compound; space group; functional; result
Cu3 Hf1 Li1 S4; #215; r²SCAN+rVV10; atomic volume 18.9 Å³/atom
Au1 In1 Te2; #122; HSE06 with spin-orbit coupling; Eg(HSE06) − Eg(HSE06+SOC) 0.21 eV